Calculated properties

[PBE0-D3(BJ)] gas-phase reaction Cr(iPr-fmd)3 → Cr(iPr-fmd)2 + iPr-fmd, iPr-fmd: N,N'-diisopropylformamidinato: r_min(Cr–N), leaving ligand, reactant = 2.052 Å, longest Cr-N contact to the leaving ligand before dissociation, in the reactant = 2.062 Å, total Wiberg-Mayer bond order to the leaving ligand = 0.82, QTAIM charge of the leaving ligand in the reactant = -0.60 e, vertical electronic dissociation energy (unrelaxed fragments) = 412 kJ/mol